First-principles data

According to optB86b-vdW, Ru2NiAl3 (P4/mmm) has a computed band gap of 0.00 eV. According to LDA, BaSrTiNbO6 (F-43m) has a computed band gap of 0.00 eV. At the LDA level, LiBeN (P21/c) shows a computed band gap of 2.63 eV. At the HSE06 level, OsTlOCl4 (C2/m) shows a computed band gap of 0.00 eV.